SiBr3I* → SiBr3* + I* on the Si-terminated (10-11) surface of hexagonal MoSi2; r²SCAN+rVV10//rev-vdW-DF2 (remark: the same calculation in rev-vdW-DF2 missed its lab check; the surface itself rearranges); activation energy (E_a) relative to the adsorbed reactant state: 0.30 eV; E_TS − E(gas-phase reactant): -0.32 eV
Al-for-Hf substitution at a (011)-plane 90° domain wall with head-to-tail polarization in the Pca2_1 phase of HfO2, twin by axis permutation (a,c,b), exchanging b and c, net defect charge -1, position (0.5, 0.5, 0) in the nonpolar prototype cell, A_wall = 74 Å² per defect; LDA on r²SCAN+rVV10 geometries (remark: not checked against measurements; the two domains differ here, though by symmetry they shouldn't; the periodic cell distorts the wall's potential step; uncorrected for its images' field, which can attract the wall); absolute energy difference between the two domains: 0.023 eV